[an optimally tuned hybrid (PBE-based)] Na4AgCl5 in Immm, No. 71: tuned share of exact exchange at short range = 40.1 %, spread of the Wannier function that it's tuned on = 0.76 Å²
[an optimally tuned hybrid (PBE-based)] BaAg2GeS4 in I-42m, No. 121: tuned share of exact exchange at short range = 28.3 %, spread of the Wannier function that it's tuned on = 2.41 Å²
[an optimally tuned hybrid (PBE-based)] Zn2AlO2N in Cmc2_1, No. 36: tuned share of exact exchange at short range = 28.0 %, spread of the Wannier function that it's tuned on = 1.36 Å²
[an optimally tuned hybrid (PBE-based)] Y3ScO6 in Ia-3, No. 206: tuned share of exact exchange at short range = 26.8 %, spread of the Wannier function that it's tuned on = 1.18 Å²
[an optimally tuned hybrid (PBE-based)] BeHgSi2P4 in I-4, No. 82: tuned share of exact exchange at short range = 22.3 %, spread of the Wannier function that it's tuned on = 2.82 Å²
[an optimally tuned hybrid (PBE-based)] Cu2InAlSeS3 in P1, No. 1: tuned share of exact exchange at short range = 25.5 %, spread of the Wannier function that it's tuned on = 4.33 Å²
[an optimally tuned hybrid (PBE-based)] anti-K2NiF4-type Ca4Sb2O: tuned share of exact exchange at short range = 33.8 %, spread of the Wannier function that it's tuned on = 3.68 Å²
[an optimally tuned hybrid (PBE-based)] Sr2BN2I in P2_1/m, No. 11: tuned share of exact exchange at short range = 27.8 %, spread of the Wannier function that it's tuned on = 4.12 Å²